With r2SCAN+rVV10, we obtain for orthorhombic calcium bromide chloride (CaBrCl) [Pnma, orthorhombic] a V/N of 24.1 Å³/atom.